First-principles data

1. Ru(C6H6) adsorbed on Ru(10-11): optB88-vdW//rev-vdW-DF2 (remark: the same calculation in rev-vdW-DF2 missed its lab check) energy of formation from Ru(s), CH4(g) and H2(g) 5.03 eV
2. reaction Al(N(CH3)2)2(acac)* → Al(N(CH3)2)(acac)* + N(CH3)2* on Al-terminated RuAl(100), acac: acetylacetonate: RPBE//rev-vdW-DF2 (remark: the program warned about an electronic state) Ea from the adsorbed reactant 0.49 eV, apparent activation barrier, referenced to the gas-phase reactant -0.65 eV
3. AlI adsorbed on Mo(321): rev-vdW-DF2 (remark: this method missed its lab check) Ead (negative = bound) -4.08 eV, energy of formation from Al(s), HI(g) and H2(g) -3.59 eV
4. cubic CdSe (space group F-43m, cubic), (110) APB with an in-plane rigid-body translation, after a lateral shift from the ideal structure: DFT (r2SCAN) (remark: not checked against measurements) planar fault energy 305 mJ/m²
5. splitting of a free SiF4(NH3) molecule into neutral SiF3(NH3) and F fragments: CCSD(T)//ωB97X-D3(BJ) (remark: not checked against measurements) bond dissociation energy at 0 K 6.95 eV
6. clean InP(110) surface, Cl atom (bonded to In of the surface) of the adsorbed product of the step HfCl4 → HfCl3* + Cl*, θ = 0.68 nm⁻²: r²SCAN ΔSCF on r²SCAN+rVV10 geometries (remark: its lab check passed, but had no case like this; the product may have lower forms) binding energy Eb of the chlorine 2p3/2 level with respect to the vacuum level of the surface without adsorbates (calibrated to one measured line) 202.56 eV
7. CuAl2-type Mo2B, crystal structure from r2SCAN: hybrid DFT (HSE06) (remark: the lattice has imaginary phonons at 295 K in one or more functionals) ρ₀λ product along a (constant mean free path approximation) 9.66 ×10⁻¹⁶ Ω m², ρλ along the c axis at constant λ 7.33 ×10⁻¹⁶ Ω m², resistivity-mean free path product ρλ in the constant-λ approximation (from the orientationally averaged conductivity) 8.74 ×10⁻¹⁶ Ω m²
8. Rh monomer on Ir(100): transition-state theory on r²SCAN+rVV10 (remark: this method missed its lab check on barriers) hopping rate per path in the easiest direction at 25 °C 3.4e-06 s⁻¹, hopping rate per path in the easiest direction at 100 °C 0.014 s⁻¹, hopping rate per path in the easiest direction at 250 °C 170 s⁻¹, hopping rate per path in the easiest direction at 400 °C 33000 s⁻¹
9. gas-phase reaction ZnMe(OSiH3) → Zn(OSiH3) + Me: a collision-limit estimate on ωB97M(2)//PBE0-D3(BJ) (remark: not checked against measurements) log10 k∞ (s⁻¹), upper bound, 200 °C -18.3, log10 k∞ (s⁻¹), upper bound, 300 °C -12.0, log10 k∞ (s⁻¹), upper bound, 400 °C -7.6
10. monoclinic Ga2O3, gold atom occupying a gallium lattice site (AuGa), ground-state structure at each charge state q: DFT (r2SCAN) (remark: not checked against measurements) defect relaxation volume in charge state +1 at EF = E_VBM 6.2 Å^3, defect relaxation volume in charge state +1 at EF = E_CBM 13.4 Å^3
11. the aqueous cleavage of the Si-O bond of Si(OH)3-OSiH3 (a cluster model of SiO2) by water (helped by H2SO4), 3 further explicit waters, etchant at 1 mol/L, its parts already together, associative path: ωB97M-V/C-PCM//B3LYP-D4 (remark: this method missed its lab check) free energy of activation ΔG_act (25 °C, max. rise from reactants or any prior minimum) 69.6 kJ/mol, per-bond log10 TST rate (rate in s⁻¹) for 1 M preassociated etchant at T = 25 °C 0.6
12. oxygen vacancy (V_O) close to the interface between amorphous Al2O3 and amorphous InGa3Zn2O8, site in the amorphous InGa3Zn2O8 film, 5.0 Å off interface 1, bonds to 2 gallium and 2 zinc: hybrid DFT (HSE06) (remark: one site in one model; this method missed its lab check) isotropic part of the 69Ga hyperfine tensor at the atom with the largest spin, charge state +1 2893.0 MHz
13. Ag monomer on Pt(111): transition-state theory on RPBE with r²SCAN+rVV10's prefactor (remark: the same calculation in r2SCAN+rVV10 missed its lab check on barriers) hopping rate per path in the easiest direction at 25 °C 3.2e+10 s⁻¹, hopping rate per path in the easiest direction at 100 °C 6.9e+10 s⁻¹
14. gas-phase dissociative electron attachment e⁻ + BH2(NHMe) → BH(NHMe) + H⁻: PBE0-D3(BJ)//ωB97X-D3(BJ) (remark: not checked against measurements) thermodynamic energy threshold E_thr at 0 K 3.75 eV
15. ferroelectric LiNbO3 (space group R3c), Cr on Li's site: hybrid DFT (HSE06) (remark: less sure for a partly filled d or f shell; an unsure finite-size correction; the host's gap is unsure; this method missed its lab check) (5+/4+) transition level above the valence band 0.81 eV, (5+/4+) transition level below the conduction band 4.42 eV
16. intermediate minimum on the potential energy surface for the gas-phase ligand exchange RhCl(CO)2 + BH3 → RhH(CO)2 + BH2Cl, total spin 0, having both the existing and the new bonds: ωB97X-D3(BJ) r_Rh–Cl (bond cleaved in the reaction) 2.34 Å, Mayer bond order for the rhodium–chlorine bond that undergoes cleavage in the reaction 0.47, r_B–H (bond cleaved in the reaction) 1.35 Å, Mayer bond order for the boron–hydrogen bond that undergoes cleavage in the reaction 0.53, rhodium–hydrogen distance for the bond that the reaction forms 1.72 Å, Mayer bond order for the rhodium–hydrogen bond established in the course of the reaction 0.38
17. GaN, silver atom occupying a gallium lattice site (AgGa), ground-state structure at each charge state q: hybrid DFT (HSE06) (remark: not checked against measurements) defect relaxation volume in charge state -2 at EF = E_VBM 9.7 Å^3, defect relaxation volume in charge state -2 at EF = E_CBM -2.5 Å^3, change in formation energy per unit tensile biaxial strain in the (001) plane for charge state -2 with the Fermi level at the valence band maximum -133 meV/%, strain derivative of the defect formation energy under uniaxial tension along [100], charge state -2, Fermi level at the VBM -45 meV/%
18. interstitial H in amorphous In-Zn oxide (In:Zn = 1:3), mean over sites, Fermi level at the conduction band minimum, against ½H2: hybrid DFT (HSE06) (remark: a learned potential made the glass; not checked against measurements; some of its traps are shallow in r2SCAN, and may ionise in a larger cell) defect formation energy E^f[X^q] for q = -1 1.14 eV, E_f (q = -1, hydride only at q = -1) 1.36 eV
19. gas-phase ion-pair formation e⁻ + In(Me-amd) → In⁺ + Me-amd⁻ + e⁻, Me-amd: N,N'-dimethylacetamidinato: ωB97M-V//ωB97X-D3(BJ) (remark: not checked against measurements) thermodynamic energy threshold E_thr at 0 K 7.29 eV
20. RuF5(OH)³⁻ (aq), octahedral, S = 1/2: ωB97M-V/SMD//B3LYP-D4 with no outer waters highest occupied MO energy -7.269 eV, lowest unoccupied molecular orbital (LUMO) energy (state may be diffuse) 1.190 eV, ΔG_solv (implicit solvent) -1907.5 kJ/mol, electric dipole moment μ (centre-of-mass origin) 2.43 D
21. Zr5Sn3Si (space group P63/mcm), r2SCAN structure: r²SCAN + Boltzmann transport with a constant relaxation time (remark: this method missed its lab check on Hall coefficients for a constant mean free path; so anisotropic that a polycrystal's value can lie far from the mean) 295 K ordinary Hall coeff. (low field, B along a, − for electrons, + for holes) -2.91 ×10⁻¹⁰ m³/C, ordinary weak-field Hall coefficient at 295 K with the field along the c axis (negative for electron-like carriers) -2.12 ×10⁻¹⁰ m³/C, direction-averaged ordinary low-field Hall coefficient RH at 295 K (negative for electrons) -2.65 ×10⁻¹⁰ m³/C
22. diamond cubic Si (space group Fd-3m), In on Si's site next to a vacancy of Si, in its lowest form at each charge: DD-r²SCAN (+/0) donor level above the valence band 0.37 eV, rate of change with pressure of ET − EV for the (+1/0) level -3 meV/GPa, pressure coefficient of EC − ε(+1/0) -14 meV/GPa
23. As dangling bond (backed by one As, one Ga and one In) with added H near the interface of Al2O3 on As-terminated In0.5Ga0.5As(001), 0.9 Å below the upper Al2O3/As-terminated In0.5Ga0.5As(001) interface (interface 1), in the In0.5Ga0.5As: hybrid DFT (HSE06) (remark: one site in one model; the carrier is trapped on other atoms nearby; a lower structure may be missing; not checked against measurements) binding energy (positive if bound) relative to interstitial H 9.1 Å into the In0.5Ga0.5As (Fermi level at the VBM of In0.5Ga0.5As) 1.19 eV
24. AlH(hfac) adsorbed on Al-terminated θ-CuAl2(001), hfac: hexafluoroacetylacetonate: optB88-vdW//rev-vdW-DF2 (remark: the same calculation in rev-vdW-DF2 missed its lab check) energy of formation from Al(s), H2O(g), CH4(g), HF(g) and H2(g) 5.50 eV
25. a Si dangling bond (backed by three Si) with added Cl near the interface of nitrided SiO2 on Si(001), 1.4 Å into the Si from interface 1: hybrid DFT (HSE06) (remark: one site in one model) integrated spin density in charge state 0 0.00 Bohr magnetons, length of the shortest bond formed by the Cl atom, with Si, charge state 0 2.064 Å, Q(Cl) from IAO analysis, charge state 0 -0.27 e
26. gas-phase dissociative ionization e⁻ + RhCp(cod) → RhCp + cod⁺ + 2 e⁻, cod: 1,5-cyclooctadiene: B2GP-PLYP-D3(BJ)//ωB97X-D3(BJ) (remark: not checked against measurements) thermodynamic energy threshold E_thr at 0 K 12.71 eV
27. amorphous 1:1:4 indium-gallium-zinc oxide, O atom (bonded to 2 In, 1 Ga and 1 Zn; 3.74 Å from the defect) at interstitial H (charge -1; as a hydroxyl; nearest metals Ga at 2.5 Å, Zn at 2.6 Å, Zn at 2.6 Å, In at 2.6 Å and Zn at 2.7 Å): LAK on r²SCAN geometries (remark: such values missed their lab check; a learned potential made the glass; it may ionize in a larger cell; metals trap two of the electrons, and in HSE06 such forms are almost never as stable as charge +1) ¹⁷O quadrupole coupling C_Q (eQV_zz/h) 1.86 MHz
28. InSb, ruthenium at an interstitial site (Ru_{i}), under the most favourable growth conditions for the dopant, Δμ_Ru = -0.41 eV relative to the elemental phase: r²SCAN+rVV10 with HSE06 band edges (remark: an unsure finite-size correction; a lower state may be missing; not checked against measurements) formation energy at the VBM for charge state +3 3.63 eV, formation energy at the VBM for charge state +2 3.33 eV
29. a-HfO2 with an OH site density of 6.7 sites/nm², H2O adsorbed on a full inhibitor layer of (diethylamino)trimethylsilane (bound by SiMe3(NEt2) + H* → SiC3H9* + C4H11N; 2.5 per nm²), slab cell with a surface area of 1.19 nm²: transition-state theory on optB88-vdW//r²SCAN+rVV10 (remark: r2SCAN+rVV10 missed its lab check on layers' densities and losses; one patch of a glass that a learned potential made) Arrhenius desorption activation energy of the intact molecule at 250 °C 0.71 eV, log10(k_des/s⁻¹) for molecular desorption at 150 °C 7.4, log10(k_des/s⁻¹) for molecular desorption at 250 °C 9.1, log10(k_des/s⁻¹) for molecular desorption at 350 °C 10.2, log10(k_des/s⁻¹) for molecular desorption at 450 °C 10.9
30. indium gallium oxide (amorphous, 3 In per 1 Ga), O atom (bonded to 3 In; 2.55 Å from the defect) at interstitial H (charge -1; as a hydroxyl; nearest metals In at 2.4 Å, In at 2.5 Å, In at 2.6 Å, Ga at 2.9 Å and In at 2.9 Å): LAK on r²SCAN geometries (remark: such values missed their lab check; a learned potential made the glass; it may ionize in a larger cell; metals trap two of the electrons, and in HSE06 such forms are almost never as stable as charge +1) ¹⁷O quadrupole coupling C_Q (eQV_zz/h) 4.99 MHz
31. gaseous Bi(NH2), name: amidobismuth: B2GP-PLYP-D3(BJ)//ωB97X-D3(BJ) (remark: not checked against measurements) VIE 7.40 eV, adiabatic IE 7.27 eV, vertical EA 0.80 eV, EA (adiabatic) 0.93 eV, E(neutral) − E(anion) at the anion's equilibrium geometry 0.93 eV
32. polar Pca2₁ phase of ZrO2 with 6.25 cat.% Ti, (001) film, +2% biaxial strain, Zr30Ti2O64 SQS cell, single domain, axis 1 = long axis, axis 3 ∥ P (fluorite reference): r²SCAN+rVV10 (remark: not checked against measurements) C11 213 GPa, C22 351 GPa, C33 346 GPa, C23 109 GPa, C13 61 GPa, C12 59 GPa